According to LAK on r2SCAN geometries, a Ga atom (bonded to 4 O; 3.97 Å from the defect) at an O vacancy with two H 3.4 and 5.8 Å away (charge +2; as one H on metal and a hydroxyl; the missing O was bonded to 2 Ga and 1 Zn; the metals nearest to the vacant site are Ga at 1.7 Å, Ga at 2.0 Å, Zn at 2.2 Å, Ga at 3.3 Å and Zn at 3.4 Å) in amorphous Ga-Zn-O with Ga:Zn = 2:1 (remark: such values missed their lab check; a learned potential made the glass; includes a lasting rearrangement of the glass) has a ⁷¹Ga NMR quadrupolar coupling parameter C_Q of 17.7 MHz.
According to r2SCAN with semicore states, a Ga atom (bonded to 4 O at 1.80 to 1.88 Å) in amorphous Ga-Zn-O with Ga:Zn = 5:1 (defect-free, melt-quenched sample 6) (remark: such values missed their lab check; a learned potential made the glass) has a ⁷¹Ga NMR quadrupolar coupling parameter C_Q of -12.5 MHz.